Task: estimate the HSE result for Fe6Ga4Si5Ge3 in Amm2 (remark: doubtful: it includes the strain energy of another functional's geometry).
Answer: E_mix (ref. Fe3Ga2Si4 and Fe3Ga2Ge4, both Cmcm) 88.62 meV per atom